With LC-ωPBE-D3(BJ)/SMD//B3LYP-D4 with no outer waters, we obtain for the aqueous conversion of [Ti(C6H6NO6)(OH)(H2O)] (distorted octahedral, singlet, ligand bound by 1 amine N and 3 carboxyl O) to [Ti(C6H6NO6)(OH)(H2O)2] (pentagonal bipyramidal, singlet, ligand bound by 1 amine N and 3 carboxyl O) (balanced by liquid water; ligand, in any protonation state: nitrilotriacetate) (remark: not checked against measurements) a standard-state Gibbs free energy change (25 °C) of 25.9 kJ mol⁻¹.

With PBE0-D3(BJ)/SMD//B3LYP-D4 with no outer waters, we obtain for the aqueous conversion of [Sc(C4H4O6)(H2O)4]⁺ (pentagonal bipyramidal, singlet, ligand bound by 1 alcohol OH and 2 carboxyl O, protonated at alcohol O and coordinated alcohol O) to [Sc(C4H4O6)(H2O)3]⁺ (octahedral, singlet, ligand bound by 1 alcohol OH and 2 carboxyl O, protonated at alcohol O and coordinated alcohol O) (balanced by liquid water; ligand, in any protonation state: L-tartrate) (remark: not checked against measurements) a standard-state Gibbs free energy change (25 °C) of 7.1 kJ mol⁻¹.

Calculations on the aqueous conversion of [Cu(C6H4NO2)(H2O)] (distorted T-shaped, singlet, ligand bound by 1 carboxyl O and 1 ring N) to [Cu(C6H4NO2)(H2O)3] (tetrahedral, singlet, ligand bound by 1 ring N) (balanced by liquid water; ligand, in any protonation state: picolinate) with ωB97M-V/SMD//B3LYP-D4 with no outer waters (remark: not checked against measurements; a structure keeps a stray imaginary mode) yield a standard-state Gibbs free energy change (25 °C) of 32.7 kJ mol⁻¹.

With ωB97M-V/SMD//B3LYP-D4 with no outer waters, we obtain for the aqueous conversion of [Ce(H3SiO4)(H2O)7]³⁺ (square antiprismatic, singlet, ligand bound by 1 O, protonated at O ×3) to [Ce(H3SiO4)(H2O)6]³⁺ (capped octahedral, singlet, ligand bound by 1 O, protonated at O ×3) (balanced by liquid water; ligand, in any protonation state: silicate) (remark: not checked against measurements) a standard-state Gibbs free energy change (25 °C) of 13.8 kJ mol⁻¹.

With r2SCAN-D4/SMD//B3LYP-D4 with no outer waters, we obtain for the aqueous conversion of [Cu(C5H5N)(H2O)4]²⁺ (square pyramidal, doublet, ligand bound by 1 ring N) to [Cu(C5H5N)(H2O)5]²⁺ (octahedral, doublet, ligand bound by 1 ring N) (balanced by liquid water; ligand, in any protonation state: pyridine) (remark: not checked against measurements) a standard-state Gibbs free energy change (25 °C) of 0.7 kJ mol⁻¹.

With ωB97M-V/SMD//B3LYP-D4 with 12 explicit outer waters and a learned potential's vibrations, we obtain for the aqueous conversion of [TiO(NH3)(H2O)4]²⁺ (octahedral, singlet) to [Ti(NH3)(OH)2(H2O)3]²⁺ (octahedral, singlet) (balanced by liquid water) (remark: not checked against measurements; unsure by about 10 kJ/mol) a standard-state Gibbs free energy change (25 °C) of 9.0 kJ mol⁻¹.

Calculations on the aqueous conversion of [Hf(C3H4O3)(OH)2(H2O)3] (pentagonal bipyramidal, singlet, ligand bound by 1 alcohol O and 1 carboxyl O) to [Hf(C3H4O3)(OH)2(H2O)2] (octahedral, singlet, ligand bound by 1 alcohol O and 1 carboxyl O) (balanced by liquid water; ligand, in any protonation state: L-lactate) with ωB97M-V/SMD//B3LYP-D4 with no outer waters (remark: not checked against measurements) yield a standard-state Gibbs free energy change (25 °C) of -12.9 kJ mol⁻¹.

Calculations on the aqueous conversion of [Cu(C7H5O2)(H2O)5]⁺ (octahedral, doublet, ligand bound by 1 carboxyl O) to [Cu(C7H5O2)(H2O)4]⁺ (square pyramidal, doublet, ligand bound by 1 carboxyl O) (balanced by liquid water; ligand, in any protonation state: benzoate) with PBE0-D3(BJ)/SMD//B3LYP-D4 with no outer waters (remark: not checked against measurements) yield a standard-state Gibbs free energy change (25 °C) of -1.4 kJ mol⁻¹.

With PBE0-D3(BJ)/SMD//B3LYP-D4 with no outer waters, we obtain for the aqueous conversion of [Ti(C7H5O2)(OH)3(H2O)2] (distorted octahedral, singlet, ligand bound by 1 carboxyl O) to [Ti(C7H5O2)(OH)3] (trigonal bipyramidal, singlet, ligand bound by 2 carboxyl O) (balanced by liquid water; ligand, in any protonation state: benzoate) (remark: not checked against measurements) a standard-state Gibbs free energy change (25 °C) of -4.3 kJ mol⁻¹.

Calculations on the aqueous conversion of [ZrCl(H2O)7]³⁺ (dodecahedral, singlet) to [ZrCl(H2O)8]³⁺ (tricapped trigonal prismatic, singlet) (balanced by liquid water) with LC-ωPBE-D3(BJ)/SMD//B3LYP-D4 with no outer waters (remark: not checked against measurements) yield a standard-state Gibbs free energy change (25 °C) of 27.7 kJ mol⁻¹.

Calculations on the aqueous conversion of [Co(C2H3N3)(H2O)5]²⁺ (octahedral, quartet, ligand bound by 1 ring N, protonated at ring N) to [Co(C2H3N3)(H2O)4]²⁺ (trigonal bipyramidal, quartet, ligand bound by 1 ring N, protonated at ring N) (balanced by liquid water; ligand, in any protonation state: 1,2,3-triazole) with LC-ωPBE-D3(BJ)/SMD//B3LYP-D4 with no outer waters (remark: not checked against measurements) yield a standard-state Gibbs free energy change (25 °C) of 14.4 kJ mol⁻¹.

Calculations on the aqueous conversion of [In(C10H12N2O8)(H2O)2]⁻ (dodecahedral, singlet, ligand bound by 2 amine N and 4 carboxyl O) to [In(C10H12N2O8)]⁻ (octahedral, singlet, ligand bound by 2 amine N and 4 carboxyl O) (balanced by liquid water; ligand, in any protonation state: ethylenediaminetetraacetate) with PBE0-D3(BJ)/SMD//B3LYP-D4 with no outer waters (remark: not checked against measurements) yield a standard-state Gibbs free energy change (25 °C) of -16.3 kJ mol⁻¹.